Calculated properties

compound; symmetry; case; theory; remark; result
Rb2CuCo3F12; P-1; -; HSE06; -; calculated minimum direct energy gap 1.54 eV
tetragonal barium scandium tin oxide BaSc2Sn2O; #123; 119Sn Mössbauer spectrum; r²SCAN; -; "isomer shift (IS) at the Sn site relative to CaSnO3 or SnO2 1.88 mm/s; tin quadrupole splitting Δ -1.77 mm/s; principal EFG component V_zz at the Sn site 21.4 ×10²¹ V/m²; tin electric field gradient (EFG) asymmetry parameter 0.00"
Na2CePrSe4; P2/m; -; r²SCAN+rVV10; -; "electron effective mass along the b axis 0.64 m0; m_e* at 15° from the (100) plane normal 0.72 m0; m_e* at 15° from c 0.76 m0"
tetragonal La2RhZn7 intermetallic; #115; -; r²SCAN; -; "number of electrons in occupied 3d states per Zn atom 10; zinc 3d band centre (filled states only, Fermi level at zero) -7.33 eV"
C3H5N13O2; C2/c; -; HSE06; -; "calculated minimum direct energy gap 4.58 eV; calculated E_g (with SOC) 4.58 eV"
monoclinic V2OF7; #8; -; r²SCAN+U+rVV10; -; hole effective mass along the c axis 4.8 m0
monoclinic Sc5Au intermetallic; #12; -; r²SCAN; -; "mean Sc Bader volume 19.6 Å³; mean Au Bader volume 34.8 Å³"
cubic barium indium rhenium oxide Ba2InReO6; #225; -; r²SCAN; -; cell volume per atom 14.0 Å^3/atom
tetragonal yttrium titanium silicide Y2TiSi2; #127; -; r²SCAN; -; "principal EFG component V_zz at the Y site -0.50 ×10²¹ V/m²; yttrium electric field gradient (EFG) asymmetry parameter 0.71; principal EFG component V_zz at the Ti site 2.44 ×10²¹ V/m²; titanium electric field gradient (EFG) asymmetry parameter 0.00; Ti quadrupolar coupling constant C_Q (absolute value) 14.6 MHz; frequency of the uppermost Ti NQR line 3.12 MHz"
rhombohedral potassium bismuth tin sulfide K3Bi3SnS8; #166; -; r²SCAN+rVV10; -; "in-plane (ab) hole effective mass 1.4 m0; hole effective mass along the c axis 14 m0"
monoclinic C5H10ErNO8; #4; -; r²SCAN+rVV10 shifted to the HSE06 gap; 4f levels left out; "optical absorption edge at 1 μm⁻¹ (direct transitions only) 6.57 eV; calculated offset of the absorption onset above the band gap 0.13 eV; optical absorption edge at 10 μm⁻¹ (direct transitions only) 6.96 eV; absorption coefficient at 589 nm from direct transitions 0.00 per μm; theoretical maximum power conversion efficiency of a 0.5 μm thick solar cell from direct absorption 0.0 %"
orthorhombic ordered LaSe0.2S0.8; #71; -; r²SCAN+rVV10; -; "bare Drude plasma energy 5.39 eV; lowest of the three principal unscreened plasma energies 5.22 eV; lowest-energy plasmon 11.75 eV; localized surface plasmon resonance quality factor −ε_1/ε_2 at 633 nm 1.5; fraction of incident sunlight absorbed by an opaque specimen 38 %; visible light transmittance of a 10 nm film 77 %"
rhombohedral manganese hafnium titanium oxide Mn2HfTiO6; #146; -; HSE06; -; maximum absolute site-projected moment within Mn spheres 4.20 Bohr magnetons
Ta2Ru3Rh3; Pmmm; -; r²SCAN; -; "number of electrons in occupied 5d states per Ta atom 3.8; tantalum 5d band centre (filled states only, Fermi level at zero) -3.02 eV; number of electrons in occupied 4d states per Ru atom 7.2; ruthenium 4d band centre (filled states only, Fermi level at zero) -2.61 eV; number of electrons in occupied 4d states per Rh atom 8.2; rhodium 4d band centre (filled states only, Fermi level at zero) -3.02 eV"
LaMnSb3; Pbcm; -; r²SCAN+rVV10; -; "magnitude of the Mn spin magnetic moment with spin-orbit coupling 3.63 Bohr magnetons; total spin magnetization with SOC 3.21 μB per formula unit"
VWMo6; Cmmm; -; r²SCAN; -; "44 component of the elastic stiffness tensor in Voigt notation 161 GPa; 55 component of the elastic stiffness tensor in Voigt notation 101 GPa; 66 component of the elastic stiffness tensor in Voigt notation 102 GPa"